Computed values

[r²SCAN+SOC] Mo3Ti5N4 (space group Pmm2), Bi_Mo (site 1 of 3), 1 of 6 replaced: density of states N(E) averaged over approximately EF ± 0.4 eV = 0.608 states/eV per atom
[HISS] Zn5S3Te2 (space group Cm), neutral Te_S (site 1 of 3), 30-atom simulation cell: theoretical largest Eg near the Fermi energy = 1.603 eV, theoretical occupied-unoccupied gap = 1.603 eV
[r2SCAN] Pd7Sr3Si2 (space group C2/m), neutral V_Si, 36-atom simulation cell: density of states N(E) averaged over approximately EF ± 0.4 eV = 0.355 states/eV per atom
[HSE06] NiCo2Fe2 (space group I4mm), (100) surface plane, 7.4 Å thin film (remark: doubtful: it includes the strain energy of another functional's geometry): γ_surf = 2.16 J/m^2
[r2SCAN] CsPd2F5 (space group C2/m): density of states N(E) averaged over approximately EF ± 0.4 eV = 0.495 states/eV per atom
[r2SCAN] RhLaSi (space group P213), Ge_Si, 1 of 8 replaced: density of states N(E) averaged over approximately EF ± 0.4 eV = 0.414 states/eV per atom
[LDA] BiAuRb2Cs3Sb (space group R3m): average volume per atom = 39.2 Å³/atom
[PBEsol] Ag2K3F7 (space group Ccce), neutral V_Ag, 24-atom simulation cell: average nearest-neighbor outward relaxation at the defect site = 0.182 Å, maximum change in position of a host atom = 0.300 Å